Computed values

Task: estimate the PBEsol result for the 90° Lomer dislocation in aluminum (Al) (Fm-3m, #225) (Burgers vector 1/2⟨110⟩, line along ⟨110⟩, glide plane (001), core structure: compact, dipole array with cores 42 Å apart) (remark: not checked against measurements).
Answer: total dislocation energy per unit length, core plus elastic 0.764 eV/Å and volume change per unit length of dislocation 10.8 Å³/Å

Q: What does dielectric-dependent r2SCAN hybrid on r2SCAN geometries give for the a-type threading dislocation in gallium nitride (GaN) (P63mc, #186) (Burgers vector 1/3⟨11-20⟩, line along [0001], glide plane (1-100), core structure: 5/7 ring, dipole array with cores 17 Å apart) (remark: not checked against measurements)?
A: The total dislocation energy per unit length, core plus elastic is 2.411 eV/Å.

Q: What does LAK on r2SCAN geometries give for the sessile 1/6⟨20-23⟩ partial bounding an I1 basal stacking fault in indium nitride (InN) (P63mc, #186) (b = 1/6⟨2-203⟩, ξ = ⟨11-20⟩, SF plane (0001), best core geometry from the search, dipole configuration under periodic boundary conditions, core spacing 15 Å) (remark: not checked against measurements; the cell has little or no gap, so it may not be converged)?
A: The average line energy of the In- and N-terminated dislocation cores, sum of core, elastic strain and fault terms is 1.395 eV/Å.